Compound; Space group; System; Functional; Remark; Result
BePb2SnTe4; P2/m; -; DFT (r2SCAN); -; V/N 30.3 A^3/atom
CdZn3Se2Te2; Cm, No. 8; biaxially strained by +3.6% in the (001) plane; hybrid DFT (HSE06); -; "maximum first-shell bond length around cadmium 2.848 Å; out-of-plane strain ε_⊥ for the (001) orientation -3.586 %"
V7Cr; I4/mmm, No. 139; biaxially strained by +3% in the (001) plane; DFT-PBEsol; -; "density of states N(E) averaged over approximately E_F ± 0.2 eV 1.609 states/eV per atom; strain energy per atom 20.22 meV atom⁻¹; direction-averaged in-plane stress σ_ip (positive for tension) 7.716 GPa"
AgInC4P2N2; Cmm2, No. 35; -; DFT-PBEsol; -; conduction-band effective mass 1.44 m0
V2Se3Te; P-6m2, No. 187; -; SCAN+rVV10; -; "density of states N(E) averaged over approximately E_F ± 0.4 eV 0.326 states/eV per atom; electron spin polarization in an energy window around E_F 1.05 %; maximum local spin moment 1.178 μB"
TiRu4Zn2Ge; P4/mmm, No. 123; -; DFT-PBEsol; -; E_form -0.28 eV atom⁻¹
B7P2As3Sb2; R3m, No. 160; under biaxial strain of +3.6% in the (11-20) plane, other dimensions fixed; DFT-PBEsol; -; lowest optical phonon frequency at Γ (imaginary shown as negative) 61.91 cm-1
Cs2SrCdBi2; P-4m2; -; hybrid DFT (HSE06); -; Debye temperature Θ_D from the average sound velocity 116.4 K
ZrPd2Mg; Fm-3m; -; HSE12; without LO-TO splitting; ω_max(Γ) 262 cm-1
InAl3N3P; Pm, No. 6; -; DFT-PBEsol; -; "shear modulus (VRH average) 68.73 GPa; Young's modulus (Voigt–Reuss–Hill average) 177.4 GPa; Poisson's ratio ν_H in the Hill approximation 0.291; empirically predicted hardness H_V 10.38 GPa; longitudinal acoustic velocity (polycrystalline average) 7.566 km/s; transverse sound velocity v_t of the polycrystalline aggregate 4.109 km/s"
Sn4Se3Te; R-3m, No. 166; -; HISS; -; calculated band gap 0.00 eV
Mg2Y3Al; P-3m1, No. 164; -; r2SCAN-L; -; V/N 25.4 A^3/atom
Ga3In2Bi5; I-4m2, No. 119; -; vdW-DF2; -; V/N 40.0 A^3/atom
In3GaAs3Sb; Pm, No. 6; -; DFT (r2SCAN); -; E_form -0.32 eV atom⁻¹
CdSn4SeTe4; I4mm; -; DFT-PBEsol; without LO-TO splitting; ω_max(Γ) 131 cm-1
Sn4S3Se3Te2; P3m1, No. 156; -; DFT (LDA); -; density of states N(E) averaged over approximately E_F ± 0.4 eV 0.313 states/eV per atom
Li2MgCdAs2; P-4m2, No. 115; -; revPBE0; -; calculated band gap 2.34 eV
PdMnO2; R-3m, No. 166; constrained to the PdCoO2 lattice; LAK; -; net magnetic moment μ 0.52 μB per atom
Ag3BiS4; I-42m, No. 121; -; mBEEF; -; density of states N(E) averaged over approximately E_F ± 0.2 eV 0.438 states/eV per atom
HfPt2Si2; I4/mmm; on the lattice of HfNi2Si2; optB88-vdW; -; density of states N(E) averaged over approximately E_F ± 0.2 eV 0.521 states/eV per atom
Ta2AuAl; P4/mmm, No. 123; -; hybrid DFT (HSE06); -; calculated band gap 0.00 eV
Co2AgAl3; P4/mmm, No. 123; -; PET-OMat-S (machine-learned potential); without LO-TO splitting; ω_max(Γ) 353 cm-1
NaLiBe2As2; P-3m1, No. 164; -; DFT-PBEsol; -; "hole effective mass (harmonic mean over directions) 0.350 m0; shear modulus (VRH average) 36.40 GPa; Young's modulus (Voigt–Reuss–Hill average) 87.24 GPa; elastic stiffness constant C11 173.6 GPa; elastic stiffness constant C12 41.50 GPa"
SrMgAl2Ge2; P-3m1; -; DFT-PBEsol; -; resistivity ρ at 300 K 14.7 micro-ohm cm